formula, symmetry, case, method, average outward displacement of the defect's nearest neighbors [Å], largest displacement of a host atom [Å]
Cu2MgS4Sb, I-42m, "neutral V_{Cu}, 32-atom cell", r²SCAN, 0.022, 0.214
Pd5Al6, C2/m, "neutral Pd vacancy (site 1 of 3), 33-atom cell", r²SCAN, -0.046, 0.105
LaPd7, Fm-3m, "neutral V_{La}, 32-atom cell", r²SCAN, -0.125, 0.125
Ba2LaCu5S6, C2/m, "neutral S vacancy (3-fold site), 42-atom cell", GGA-PBEsol, -0.498, 1.962
CuGeHfSi, P4/nmm, "neutral V_{Ge}, 32-atom cell", r²SCAN, -0.021, 0.103
BSe4Y5, I4/m, "neutral V_{Y} (next to 2 B and 4 Se), 40-atom cell", r²SCAN, 0.082, 0.289
CuMg3RhY3Zn, P3, "neutral Rh_{Mg}, 27-atom cell", r²SCAN, -0.086, 0.194
PtSe2Te2Zr, P3m1, "neutral V_{Te} (site 4 of 4), 36-atom cell", r2SCAN+rVV10, 0.038, 0.097